When AgCo2Al3 (P4/mmm) is calculated with GGA-PBEsol, the E_f is -0.44 eV/atom.

We ran r²SCAN on Sr3Al2As4 (C2/c) and found that its static k value is 15.5.